r2SCAN meta-GGA predicts that Mn₆Fe₇ [#166] has an average volume per atom of 12.8 Å³ per atom. r2SCAN meta-GGA predicts that LiAg₃O₄ [#10] has a ΔH_f of -0.47 eV/atom. r²SCAN+rVV10 predicts that In₃PTe₃ [#31] has a G of 18 GPa and a Young's modulus E of 46 GPa. r²SCAN+rVV10 gives TlSe-type thallium indium disulfide [#140] a largest eigenvalue of κ_lat (r2SCAN, phonon BTE, T = 300 K) of 2.07 W/mK. r2SCAN meta-GGA predicts that NdPtIn [#189] has a density ρ of 10.91 g/cm^3, a decomposition energy (negative if stable) of -68 meV atom⁻¹ and a N(E_F) of 0.78 per eV per atom. DFT (PBEsol) predicts that ordered Zr₀.₇₅Ti₀.₂₅N [#166] has a magnetic moment per atom of 0.00 μB per atom. DD-r²SCANH with spin-orbit coupling gives ordered Mg₀.₅Zn₀.₅Te [#115] a calculated E_gap of 2.67 eV. r²SCAN+rVV10 gives BaTh₂S₅ [#14] a calculated E_gap of 2.06 eV. r2SCAN meta-GGA predicts that Y6Ag2In [Immm] has a clean-limit coherence length of 214 nm, a clean-limit London penetration depth (r2SCAN) of 160 nm, a λ⟨ω²⟩ (r2SCAN) of 63 meV² and a logarithmic average phonon frequency ω_log in r2SCAN of 8.9 meV. isotropic Eliashberg theory in r²SCAN predicts that Y₃Pd₂ [#148] has a superconducting critical temperature T_c (isotropic Migdal–Eliashberg, r2SCAN, with any spin–orbit coupling correction) of 2.2 K. the Bethe-Salpeter equation for an X-ray absorption spectrum (on r²SCAN's bands) gives huntite-type yttrium gallium borate [#155] a BSE absorption cross-section at the first O K-edge peak of 1.82 Mb. r²SCAN+U gives Cu₃MgV₄O₁₄ [#1] a phonon mean free path at 50% cumulative lattice thermal conductivity at room temperature (BTE, r2SCAN+U) of 2.9 nm and a relative weight of four-phonon processes in the scattering of heat-conducting phonons at room temperature (r2SCAN+U Boltzmann transport) of 34.7 %.